DFT (r2SCAN) predicts that LiBa4W2N7 (space group P2/c, #13) has an electron effective mass along [010] of 0.75 m_e, an electron effective mass along c of 1.1 m_e and a conduction-band effective mass along the bc-plane normal of 31 m_e. r²SCAN+U+rVV10 predicts that CsVSbI6 (space group P312, #149) has a m_n* parallel to the (001) plane of 2.3 m_e and an electron effective mass along c of 2.5 m_e. DFT (r2SCAN) gives CaWO4 (space group P21/c, #14) an electron effective mass along c of 0.30 m_e and an electron effective mass along [010] of 0.54 m_e. r²SCAN+rVV10 predicts that C10H12Cl2O4 (space group P21/c, #14) has an electron effective mass along c of 1.8 m_e and an electron effective mass along [010] of 6.4 m_e. r²SCAN+rVV10 predicts that VO2(IO3) (space group Cc) has an electron effective mass along c of 0.60 m_e and an electron effective mass along [010] of 7.9 m_e. DFT (r2SCAN) predicts that InRhO3 perovskite has an electron effective mass along [010] of 0.51 m_e, an electron effective mass along c of 0.78 m_e and an electron effective mass along the a axis of 0.86 m_e. DFT (r2SCAN) gives Li2HgS2 (space group C2/m, #12) an electron effective mass m_e* at 8° from the (001) normal of 0.22 m_e, an electron effective mass along [010] of 1.0 m_e and an electron mass 8° off the a-axis of 1.4 m_e. DFT (r2SCAN) gives LaGeF7 (space group P21/c, #14) an electron mass 4° off the a-axis of 43 m_e and an electron effective mass along [010] of 49 m_e.